Simulation summary

HfZrTiS6 [Cm] by optB88-vdW (remark: doubtful: it includes the strain energy of another functional's geometry) => energy of formation -1.7 eV/atom
RhAs2 [P21/c] by MS2 (remark: doubtful: it includes the strain energy of another functional's geometry) => energy of formation -0.6 eV/atom
In5CP3N [Cm, #8] by vdW-DF-cx (remark: doubtful: it includes the strain energy of another functional's geometry) => energy of formation 0.4 eV/atom
FeMoTa2 [Fm-3m, #225] by DFT (PBEsol) => energy of formation -0.2 eV/atom
MnSr2TeO6 [I4/m, #87] by r²SCAN+rVV10 (remark: not the ground state) => energy of formation -2.4 eV/atom
potassium dichloroiodate(I) [C2/c, #15] by DFT (PBEsol) => energy of formation -1.2 eV/atom
HgZn2STeSe [Cm] by DFT (PBEsol) => energy of formation -0.4 eV/atom
Y4Sb2PBi [P4/mmm, #123] by DFT (PBEsol) => energy of formation -1.2 eV/atom
Y2GeAs [Cmcm] by mBEEF (remark: doubtful: it includes the strain energy of another functional's geometry) => energy of formation -1.3 eV/atom
IrCr3Hf2 [P63/mmc, #194] by PET-OMat-S (machine-learned potential) => energy of formation -0.4 eV/atom
Mn5VNb4 [P4/mmm, #123] by PET-OMat-S (machine-learned potential) => energy of formation -0.1 eV/atom
Sn2SiGe3 [I-4m2] by PET-OMat-S (machine-learned potential) => energy of formation 0.1 eV/atom
Ra2CaSeO6 [Fm-3m] by MS0 (remark: doubtful: it includes the strain energy of another functional's geometry) => energy of formation -2.3 eV/atom
Al6Ni3Cu [Amm2, #38] by r²SCAN+rVV10 (remark: doubtful: it includes the strain energy of another functional's geometry) => energy of formation -0.4 eV/atom
Ga9Ag2Mg3 [Immm, #71] by HSE06 hybrid DFT => energy of formation -0.1 eV/atom
ordered MgAl1.5Ga0.5Te4 [C2, #5] by MACE-MPA-0+D3(BJ) (machine-learned potential) => energy of formation -0.5 eV/atom